Calculated properties

Q: What does r²SCAN give for BaBiO(BO3) [Pnma] (at 300 K)?
A: The median velocity of phonons carrying heat along the worst-conducting direction is 1.4 km s⁻¹ and the median phonon lifetime (heat-carrying modes, minimum-κ direction) is 18 ps.

Task: estimate the r²SCAN+rVV10 result for Sr2MgAs2 [Cmc21].
Answer: pressure shift rate of the highest-frequency vibrational mode 7.6 cm-1/GPa, Grüneisen parameter γ_i of the highest-wavenumber mode 1.15, lowest Grüneisen parameter among modes from 50 cm-1 upward 0.4 and elastic bulk modulus 43 GPa